DFT results

| crystal | space group | system | functional | result |
|---|---|---|---|---|
| ordered Ga0.5In0.5P | P3m1, no. 156 | - | GFN1-xTB (tight binding) | lowest zone-center optical phonon frequency (negative if imaginary) 40.69 cm-1 |
| FeVN2Cl2 | P-6m2, no. 187 | - | rev-vdW-DF2 | total magnetic moment per atom 0.75 Bohr magnetons per atom |
| ε-Ag3Sn | Pmmn | +4.5% biaxial strain in the (010) plane | PET-MAD-S 1.6 (machine-learned potential) | strain energy 20.09 meV per atom; mean in-plane stress σ∥ (positive = tensile) 3.670 GPa |
| CdBeSeTe | P3m1, no. 156 | - | PET-OMAD-S (machine-learned potential) | atomic volume 24.9 Å^3/atom |